DD-PBE0 on HSE06 geometries predicts that Ag on Ga's site in wurtzite GaN [P63mc] (charge -1, spin 1/2, about C3v symmetry, nucleus: Ga with 4 N at 1.92 to 1.96 Å, 1.92 Å from the atom with the most spin, mean of 3 alike) (remark: the isotropic part lacks core polarization) has a gallium-69 contact hyperfine constant of -51.6 MHz and an anisotropic part (A∥ − a_iso)/2 of the ⁶⁹Ga hyperfine interaction of 0.75 MHz.